## NaLi3Nb4O12 in R3
GGA-PBE results
remark: doubtful: it includes the strain energy of another functional's geometry
energy of mixing ΔE_mix (reference states: LiNbO3 and NaNbO3, both in space group R3c): 11.41 meV per atom

## NaLiNb2O6 in R3
GGA-PBEsol results
remark: doubtful: it includes the strain energy of another functional's geometry
energy of mixing ΔE_mix (reference states: LiNbO3 and NaNbO3, both in space group R3c): 15.23 meV per atom